First-principles data

GGA-PBE gives L12 Zn3Mn in Pm-3m (AFM stacking of FM (111) layers) a net magnetization of 0.0 μ_B/atom.

GGA-PBE gives tetragonal NiCo3Ru4 in P4/mmm (using the Fe4Co3Ni cell parameters) a net magnetization of 0.6 μ_B/atom.

vdW-DF-cx gives tetragonal Ru2PbSrO6 in I-42m (under biaxial strain of +2.4% in the (100) plane) a net magnetization of 0.3 μ_B/atom.

GGA-PBE predicts that orthorhombic Sn8NiY4 in Pmm2 has a net magnetization of 0.0 μ_B/atom.

GGA-PBEsol predicts that monoclinic ordered Hf0.5Zr0.5Mo0.5W0.5O4 in P2 has a net magnetization of 0.3 μ_B/atom.

revTPSS predicts that orthorhombic VBiN2F2 in Cmmm (+4.5% [001]/[100] shear strain) has a net magnetization of 0.2 μ_B/atom.

GGA-PBE predicts that tetragonal Pd3Pt3Fe2 in P-4m2 has a net magnetization of 1.1 μ_B/atom.

GGA-PBEsol predicts that monoclinic CoCr3As4 in P2/m has a net magnetization of 0.9 μ_B/atom.

GGA-PBE predicts that L12 NiFe3 has a net magnetization of 1.5 μ_B/atom.

GGA-PBE gives Mo4InSe8 in F-43m (+3% uniaxial strain along [110], other dimensions held) (remark: doubtful: the cells may differ in a second way, such as a distortion that only some of them made, so their differences needn't come from the stated change) a net magnetization of 0.1 μ_B/atom.

vdW-DF-C09 predicts that orthorhombic ZrCrN2Cl in F222 has a net magnetization of 0.0 μ_B/atom.

GGA-PBEsol gives tetragonal MnO in I-4m2 (using the CoO cell parameters) a net magnetization of 0.0 μ_B/atom.

GGA-PBE predicts that MoMnPb4 in P6222 has a net magnetization of 0.2 μ_B/atom.

GGA-PBE predicts that HfVSiO6 in P3m1 (at 10 GPa) has a net magnetization of 0.1 μ_B/atom.

HSEsol predicts that orthorhombic V2GeO4F2 in Pnma has a net magnetization of 0.4 μ_B/atom.

GGA-PBE gives hexagonal Ni9Na5As7 in P-6 a net magnetization of 0.0 μ_B/atom.

DFT-LDA gives monoclinic VInS2Se2 in Cm (uniaxially strained by +2.25% along [001], zero transverse strain) a net magnetization of 0.3 μ_B/atom.

GGA-PBEsol predicts that monoclinic Fe5Mn5B4Si2 in Cm has a net magnetization of 1.0 μ_B/atom.

r2SCAN+rVV10 gives fcc Co a net magnetization of 1.8 μ_B/atom. In experiments on Co (Fm-3m), the saturation moment per atom is 1.7 μB (fcc, approximate value).

GGA-PBEsol gives rhombohedral V2Te3 in R-3 (under biaxial strain of -1% in the (0001) plane) a net magnetization of 0.8 μ_B/atom.

GGA-PBEsol gives tetragonal Li4Fe4As3Bi in P4mm (-2.4% [001] uniaxial strain) a net magnetization of 0.1 μ_B/atom.

r²SCAN predicts that Cu2CoSnSe4 in I-42m (+1.2% biaxial strain in the (110) plane) has a net magnetization of 0.4 μ_B/atom.

PBE+D3(BJ) predicts that trigonal ReMo2S6 in P3m1 (under biaxial strain of -1.5% in the (0001) plane) has a net magnetization of 0.0 μ_B/atom.

r²SCAN gives tetragonal V3Ba2RbO10 in P4/mmm a net magnetization of 0.0 μ_B/atom.